Q: What does DFT-r2SCAN give for Cu2HgPbS4 (I-42m, #121) (under 1 GPa pressure)?
A: The average DOS within approximately ±0.2 eV of the Fermi level is 0.229 states/eV per atom.

Task: estimate the PET-OMAD-S+D3(BJ) (machine-learned potential) result for Cs2SrF4 (I4/mmm) (+1% biaxial strain in the (001) plane).
Answer: average volume per atom 23.0 Å³/atom